Within detailed balance with unit sticking on rev-vdW-DF2, MoO$_{2}$(ads) on Mo(321) (remark: this method missed its lab check on binding energies) is found to have a base-10 logarithm of the desorption rate constant in s⁻¹ at 200 °C of -62.5, a base-10 logarithm of the desorption rate constant in s⁻¹ at 300 °C of -48.3 and a base-10 logarithm of the desorption rate constant in s⁻¹ at 400 °C of -38.4.
N$_{2}$H$_{4}$(ads) on Rh(111) was studied in detailed balance with unit sticking on r²SCAN+rVV10//rev-vdW-DF2 (remark: the same calculation in rev-vdW-DF2 missed its lab check on binding energies; the slab's lower magnetic state isn't used), where its base-10 logarithm of the desorption rate constant in s⁻¹ at 200 °C equals -1.0, its base-10 logarithm of the desorption rate constant in s⁻¹ at 300 °C equals 2.1 and its base-10 logarithm of the desorption rate constant in s⁻¹ at 400 °C equals 4.2.